Within DD-PBE0 on HSE06 geometries, a vacancy on the zinc sublattice in InGaZnO₄ in No. 10 (Ga/Zn order: rows, defect charge: -1, electron spin S: 1/2, approx. point group: Cs) (remark: this charge is never the stable one) is found to have a net spin on all the Ga atoms of 0.00 electrons, a net spin on all the In atoms of -0.02 electrons, a net spin on all the O atoms of 1.02 electrons and a net spin on all the Zn atoms of 0.00 electrons.
W replacing Mo at the (112)[11̄0] STGB in C11b MoSi₂ (1 solute atom per 0.82 nm²) was studied in RPBE (remark: not checked against measurements), where its Rice-Wang change in the work of separation per solute atom (negative if embrittling) (solute at its most stable site on either fracture surface) equals 0.04 eV.
the isolated neutral Mn–Lu diatomic system (unrestricted formalism, lowest electronic state obtained) was studied in scalar-relativistic r2SCAN, where its expectation value of S² (0.3 Å apart) equals 2.02, its expectation value of S² (0.35 Å apart) equals 2.01, its expectation value of S² (0.4 Å apart) equals 0.00, its expectation value of S² (0.45 Å apart) equals 0.00, its expectation value of S² (0.5 Å apart) equals 0.00 and its expectation value of S² (0.6 Å apart) equals 0.00.
An In atom (bonded to 5 O; 3.54 Å from the defect) at an O vacancy (charge 0; the missing O was bonded to 1 In, 1 Ga and 2 Zn; nearest metals Ga at 1.8 Å, Zn at 1.9 Å, Zn at 2.4 Å, In at 2.5 Å and In at 3.4 Å) in amorphous In-Ga-Zn oxide (In:Ga:Zn = 3:1:2) was studied in DFT (r2SCAN) (remark: not checked against measurements; a learned potential made the glass; with the core hole its sign may differ), where its initial-state In 1s binding-energy shift (relative to its element's mean in the defect-free film) equals 0.45 eV and its initial-state In 1s binding-energy shift (relative to the same atom without the defect) equals 0.06 eV.
Within r2SCAN-D4//ωB97X-D3(BJ), the gas-phase protolysis Cu(acac)2 + HCOOH → Cu(HCOO)(acac) + Hacac (Hacac: acetylacetone (enol), acac: acetylacetonate) (remark: the same calculation in ωB97M-V missed its lab check on activation energies; the saddle lies below the separated products) is found to have an activation enthalpy at 298 K (from separated reactants, doublet path) of -5.5 kJ/mol.
An O atom (bonded to 3 Ga; 3.42 Å from the defect) at interstitial H (charge -1; as H on metal; nearest metals Ga at 1.5 Å, Ga at 2.1 Å, In at 2.8 Å, Ga at 2.8 Å and In at 2.9 Å) in amorphous In-Ga oxide (In:Ga = 1:2) was studied in LAK on r2SCAN geometries (remark: such values missed their lab check; a learned potential made the glass; usually not the lowest form at this charge), where its quadrupole coupling C_Q of ¹⁷O equals 3.91 MHz.
Within r2SCAN+rVV10//rev-vdW-DF2, the Mo(CH₃)Cl₃* fragmentation step giving MoCl₃* + CH₃* on an Mo(111) slab (remark: this method puts whole depositions too far uphill) is found to have a reaction energy (each species adsorbed separately) of -0.56 eV.
Within HSE06-D3(BJ)//r2SCAN+rVV10, the reaction Sc* + 3 F* + Zn(C2H5)2(g) → Sc vacancy + ScF2(C2H5)(g) + ZnF(C2H5)(g) at a top Sc atom (originally bonded to 5 F) on ScF₃(100) at its fivefold site (in-plane supercell area: 1.62 nm2) (remark: r2SCAN+rVV10 missed its lab check on which materials etch; the vacancy's form may be peculiar to r2SCAN+rVV10) is found to have an overall reaction energy per atom removed of 7.11 eV.
Within RPBE//rev-vdW-DF2, adsorbed atomic silicon on Si-terminated Mo₃Si(110) (periodic surface cell of 1.35 square nanometres) (remark: not checked against measurements) is found to have a mean formation energy per adsorbate (0.7 per nm², against SiH4(g) and H2(g)) of -0.29 eV, a mean formation energy per adsorbate (3.0 per nm², against SiH4(g) and H2(g)) of -0.32 eV, a mean formation energy per adsorbate (5.9 per nm², against SiH4(g) and H2(g)) of -0.28 eV, a mean formation energy per adsorbate (8.9 per nm², against SiH4(g) and H2(g)) of -0.14 eV, a mean formation energy per adsorbate (11.8 per nm², against SiH4(g) and H2(g)) of -0.06 eV and a mean formation energy per adsorbate (14.8 per nm², against SiH4(g) and H2(g)) of 0.02 eV.
Within LAK + Boltzmann transport with a constant mean free path, SrPb in Cmcm (r2SCAN structure, axes c < a < b) (remark: the same calculation in r2SCAN missed its lab check; so anisotropic that a polycrystal's value can lie far from the mean) is found to have an apparent carrier density from the size of the mean Hall coefficient at 295 K of 0.657 ×10²² cm⁻³ and a Hall mobility at 295 K per nm of mean free path of 2.65 cm²/(V s).
Within ωB97M-V//ωB97X-D3(BJ), gaseous AlF3(OMe2) (name: (dimethyl ether)trifluoroaluminium) is found to have a change in the cation's energy on relaxing from the neutral's geometry (the cation is in loosely held pieces) of -1.33 eV.
Within DFT-PBEsol, N on O's site next to a vacancy of O in β-Ga2O3 in C2/m (in the lowest form on its migration path) (remark: a rival form or path lies close; not checked against measurements) is found to have a relaxation volume (charge +1, Fermi level at the valence band top) of 3.6 Å³ and a relaxation volume (charge +1, Fermi level at the conduction band bottom) of 11.0 Å³.
Within transition-state theory on rev-vdW-DF2//r2SCAN+rVV10, the reaction [C2H3O2]* + Hf(MeCp)2Me(OMe) → Me* + [C2H3O2]Hf(MeCp)2(OMe) (Hf(MeCp)2Me(OMe) = methoxo(methyl)bis(methylcyclopentadienyl)hafnium) at a full inhibitor layer of acetic acid (bound by AcOH + OH* → C2H3O2* + H2O; 3.4 per nm²), less one molecule per cell, on a-SiO₂ with a surface OH coverage of 4.1 per nm² (10 Pa gas pressure, 1.45 nm² cell) (remark: not checked against measurements; an unconfirmed saddle; one patch of a glass that a learned potential made; the slab has a lower form; with estimated vibrations) is found to have a log10 of the rate constant of the reaction from the adsorbed state in s⁻¹ (250 °C) of -7.1.
La,Sc-codoped polar orthorhombic (Pca2_1) HfO₂ with La on 6.25% and Sc on 6.25% of the cation sites and compensating vacancies on 3.12% of the O sites (zero stress, single Hf₂₈La₂Sc₂O₆₂ SQS, lowest-energy unconstrained switching path found, 32 f.u. reversed) was studied in DFT (LDA) (remark: not checked against measurements), where its switching barrier equals 38.9 meV per formula unit.
gaseous PH(NMe2) (name: (dimethylamido)hydridophosphorus) was studied in B2GP-PLYP-D3(BJ)//ωB97X-D3(BJ) (remark: not checked against measurements), where its vertical ionization energy equals 6.75 eV, its adiabatic ionization energy equals 6.64 eV, its vertical electron affinity equals 0.04 eV, its adiabatic electron affinity equals 0.64 eV and its anion vertical detachment energy equals 1.06 eV.
Within CCSD(T)//ωB97X-D3(BJ), the gas-phase dissociative electron attachment e⁻ + c-C4H7F → C4H7⁻ (SMILES [CH]1CCC1) + F (parent molecule: fluorocyclobutane) (remark: not checked against measurements) is found to have a thermochemical threshold energy at 0 K of 5.01 eV.
Within r2SCAN + Boltzmann transport with a constant mean free path, YAu3 in Pmmn (r2SCAN structure, axes a < c < b) (remark: this method missed its lab check; the mean Hall coefficient's sign depends on the scattering that is assumed; the bands' parts of the mean Hall coefficient nearly cancel, so unequal scattering could change even its sign) is found to have an ordinary weak-field Hall coefficient at 295 K (negative if electron-like) (field along a) of -0.286 ×10⁻¹⁰ m³/C, an ordinary weak-field Hall coefficient at 295 K (negative if electron-like) (field along b) of 0.477 ×10⁻¹⁰ m³/C, an ordinary weak-field Hall coefficient at 295 K (negative if electron-like) (field along c) of 3.67 ×10⁻¹⁰ m³/C and an ordinary weak-field Hall coefficient at 295 K (negative if electron-like) (averaged over directions) of 1.29 ×10⁻¹⁰ m³/C.
Within HSEsol, a tin-on-zirconium substitution in monoclinic ZrO₂ in No. 14 (lowest formation energy configuration for each q) (remark: the supercell may bias an open shell's anisotropy; not checked against measurements) is found to have a slope of the formation energy with tensile biaxial strain in the (001) plane (charge +1, Fermi level at the valence band top) of 21 meV/% and a slope of the formation energy with tensile strain under uniaxial stress along [100] (charge +1, Fermi level at the valence band top) of 13 meV/%.
The reaction Si-H + HCl → Si-Cl + H2 of one molecule with one Si-H bond in hydrogenated amorphous SiCN with 39 atomic percent hydrogen (simulated as Si₃₆N₂₂C₂₈H₅₄) (at one 1.5 Å bond picked for a low transition state, with the attacked Si bonded to 1 H, 2 N and 1 C, and the leaving H to 1 Si, at the transition state) was studied in r2SCAN+rVV10 (remark: the glass is a bond-switching model), where its imaginary wavenumber with the rest of the glass held still equals 323 cm-1, its distance from the attacked Si to the leaving H equals 2.14 Å, its distance from the attacked Si to the molecule's Cl equals 3.60 Å, its distance from the molecule's Cl to the transferred H equals 2.09 Å and its distance from the leaving H to the transferred H equals 0.78 Å.
Within DFT-PBEsol, the bcc molybdenum (110) junction with an approximately 5 Å thick melt-quenched TiN film at the interface (lowest-energy of 3 small samples, layers listed bottom to top, close-packed rows parallel) (remark: the same calculation in r2SCAN missed its lab check; a learned potential made the glass; the film has reacted with the leads) is found to have a rigid work of separation (at the weakest rigid cut) of 5.41 J/m², a relaxed work of separation (at the weakest rigid cut) of 4.03 J/m², a rigid work of separation (between the lower Mo and the TiN) of 5.92 J/m² and a rigid work of separation (between the TiN and the upper Mo) of 5.69 J/m².
Within CCSD(T)//ωB97X-D3(BJ), the gas-phase ion-pair formation e⁻ + Ru(allyl)Br → Ru(allyl)⁺ + Br⁻ + e⁻ (remark: not checked against measurements) is found to have a thermochemical threshold energy at 0 K of 6.96 eV.
Within HSE06 ΔSCF on r2SCAN+rVV10 geometries, a C atom (bonded to 3 H and Pt; one of 3 alike) of intact adsorbed Pt(MeCp)Me3 on bare α-Al2O3(0001) (coverage 0.73 per nm²) (remark: its lab check passed, but had no case like this) is found to have a core-level C 1s binding energy (from the vacuum level of the adsorbate-free surface, calibrated to one measured line) of 289.43 eV.
Within r2SCAN+rVV10, tricarbonyl(trimethylenemethane)ruthenium adsorbed on a full inhibitor layer of acetylacetone (enol) (bound by Hacac + OH* → C5H7O2* + H2O; 3.3 per nm²), less one molecule per cell, on a-HfO₂ with a surface OH coverage of 6.7 per nm² (1.19 nm² periodic slab model) (remark: not checked against measurements; one patch of a glass that a learned potential made) is found to have a molecular adsorption energy (negative if bound) of -0.52 eV.
the VSi₂ (101̄1) surface in No. 180 (outer planes as cut: Si/Si2/Si/VSi at depths of 0.0/0.6/1.2/1.7 Å) was studied in RPBE//rev-vdW-DF2 (remark: not checked against measurements), where its work function equals 4.9 eV. When VSi2 (P6222) is measured, the work function is 3.2 eV (298 K).